Calculated properties

Compound & Symmetry & Functional & Result & experiment \\
\hline
W$_6$CdPbSe$_6$ & P$\bar{6}$, hexagonal & PET-OMat-S (machine-learned potential) & C44 15.79 GPa & - \\
molybdenum diboride & P6$_3$/mmc, hexagonal & MACE-MPA-0 (machine-learned potential) & C44 176.4 GPa; Poisson's ratio ν$_H$ in the Hill approximation 0.257; isotropic aggregate V$_P$ 9.247 km s⁻¹; transverse wave speed c$_T$ in a polycrystalline solid 5.285 km s⁻¹; Debye temperature Θ$_D$ from the average sound velocity 832.3 K & MoB2 (phase not stated): Debye temperature = 534 K (calorimetric, low temperature, acoustic modes only convention, low-temperature heat capacity) \\
B2 MgLi & - & GGA-PBEsol & C44 29.30 GPa & - \\
GaAlNP & P3m1, trigonal & GGA-PBE & C44 49.06 GPa & - \\
ZrNi$_2$Sb & P6$_3$/mmc, hexagonal & SevenNet-0 (machine-learned potential) & C44 41.17 GPa; Poisson's ratio ν$_H$ in the Hill approximation 0.397; isotropic aggregate V$_P$ 4.653 km s⁻¹; transverse wave speed c$_T$ in a polycrystalline solid 1.926 km s⁻¹; Debye temperature Θ$_D$ from the average sound velocity 256.7 K & - \\
ZnSiPAs & R3m, rhombohedral & PET-MAD-S 1.6 (machine-learned potential) & C44 40.11 GPa; Poisson's ratio ν$_H$ in the Hill approximation 0.271; isotropic aggregate V$_P$ 5.522 km s⁻¹; transverse wave speed c$_T$ in a polycrystalline solid 3.095 km s⁻¹; Debye temperature Θ$_D$ from the average sound velocity 375.3 K & - \\
Sc$_2$YN$_3$ & P$\bar{3}$m1, trigonal & PET-MAD-S 1.6 (machine-learned potential) & C44 146.7 GPa & - \\
RuIrNiSi6 & P3m1 & MACE-MPA-0 (machine-learned potential) & C44 25.52 GPa & - \\